Computed values

At the r²SCAN level, Cu2MoO4 (space group Fddd) (remark: has imaginary modes) shows a most negative phonon frequency of -21 cm⁻¹, a maximum phonon wavenumber of 936 cm⁻¹ and a highest zone-centre LO frequency of 936 cm⁻¹.
According to r²SCAN, Ba4Nb2O9 (space group P-3m1) (remark: has imaginary modes) has a most negative phonon frequency of -96 cm⁻¹ and a maximum phonon wavenumber of 822 cm⁻¹.
At the r2SCAN+rVV10 level, ordered Bi₂Se₂.₅S₀.₅ (space group C2/m) (remark: has imaginary modes) shows a most negative phonon frequency of -47 cm⁻¹, a maximum phonon wavenumber of 220 cm⁻¹ and a highest zone-centre LO frequency of 215 cm⁻¹.
At the r2SCAN+rVV10 level, Ba4 Bi1 O1 P1 (space group I4mm) (remark: has imaginary modes) shows a most negative phonon frequency of -8 cm⁻¹, a maximum phonon wavenumber of 369 cm⁻¹ and a highest zone-centre LO frequency of 317 cm⁻¹.
According to r²SCAN, Ag1 Au1 F5 (space group P1̄) (remark: has imaginary modes) has a most negative phonon frequency of -21 cm⁻¹, a maximum phonon wavenumber of 617 cm⁻¹ and a highest zone-centre LO frequency of 617 cm⁻¹.
At the r²SCAN level, Mg1 Mo1 O6 Ti1 (space group P4₂nm) (remark: has imaginary modes) shows a most negative phonon frequency of -187 cm⁻¹ and a maximum phonon wavenumber of 865 cm⁻¹.
At the r2SCAN+U level, Ag2 F7 Ga1 Ni1 (space group Imma) (remark: has imaginary modes) shows a most negative phonon frequency of -23 cm⁻¹ and a maximum phonon wavenumber of 598 cm⁻¹.
At the r²SCAN level, K2 N1 O2 P1 (space group Cmcm) (remark: has imaginary modes) shows a most negative phonon frequency of -91 cm⁻¹, a maximum phonon wavenumber of 1314 cm⁻¹ and a highest zone-centre LO frequency of 1314 cm⁻¹.